With LDA, we obtain for ordered Ti2In0.5Al0.5N in P-6m2, no. 187 (remark: doubtful: it includes the strain energy of another functional's geometry) a formation energy of -1.35 eV/atom. With PBE, we obtain for CoCu2In in P4/mmm, no. 123 a formation energy of 0.11 eV/atom. Calculations on Pb2ScNbO6 in P4/mmm, no. 123 with MACE-MPA-0+D3(BJ) (machine-learned potential) yield a formation energy of -2.42 eV/atom. Calculations on CdHgZnS3 in Imm2, no. 44 with LDA yield a formation energy of -0.59 eV/atom. Calculations on Nb3TaCN3 in Pmm2, no. 25 with PET-OMat-S (machine-learned potential) yield a formation energy of -0.85 eV/atom. Experimentally, LaAlO3 (perovskite, R-3c) has a formation enthalpy of -1801.6 kJ/mol, or -3.7345 eV/atom (298 K). Calculations on LaAlO3 in R-3 with LDA yield a formation energy of -3.47 eV/atom. With LDA, we obtain for CuGeO2 in P4/nmm (remark: doubtful: it includes the strain energy of another functional's geometry) a formation energy of -0.97 eV/atom. With PBE+U, we obtain for NaFe2F6 in P42/mnm a formation energy of -2.70 eV/atom. With PBEsol, we obtain for AgAuGa2O4 in P-6m2, no. 187 a formation energy of -1.26 eV/atom. Calculations on Bi2PbSnO6 in R-3, no. 148 with MACE-MPA-0 (machine-learned potential) yield a formation energy of -1.43 eV/atom. Calculations on FeCo2Pt3Ni2 in P4mm with r²SCAN (remark: doubtful: it includes the strain energy of another functional's geometry) yield a formation energy of -0.11 eV/atom. With r²SCAN, we obtain for SnGe2Te3 in P4/mmm a formation energy of -0.06 eV/atom. With MACE-MPA-0 (machine-learned potential), we obtain for Co2NiRuSi8 in Pmm2 a formation energy of -0.42 eV/atom. Calculations on ilmenite-type ZnSnO3 in R-3, no. 148 with PBE+D3(BJ) yield a formation energy of -1.47 eV/atom. Calculations on PtNiCu6 in P4/mmm, no. 123 with PBEsol yield a formation energy of -0.04 eV/atom. With SevenNet-l3i5 (machine-learned potential), we obtain for ScPb2TaO6 in Amm2, no. 38 a formation energy of -2.35 eV/atom.